N12-SX predicts that WN2 (P-6m2) (+1.2% biaxial strain in the (10-10) plane) has a calculated energy band gap of 1.65 eV.

HSE06 gives ZrRuNiMg (F-43m) (on the lattice of ZrRuNiIn) a calculated energy band gap of 0.00 eV.